Calculated properties

10 Ti(CH3)Cl3(g) + 2 SiHCl3(g) + 4 H2(g) → TiSi2(s) + 9 TiCl4(g) + 10 CH4(g); optB88-vdW//rev-vdW-DF2 (remark: this method missed its lab check, putting depositions too far uphill); reaction energy from total electronic energies: -10.54 eV; ΔG_rxn (200 °C, each gas at 1 bar): -10.13 eV; ΔG_rxn (300 °C, each gas at 1 bar): -10.23 eV; ΔG_rxn (400 °C, each gas at 1 bar): -10.29 eV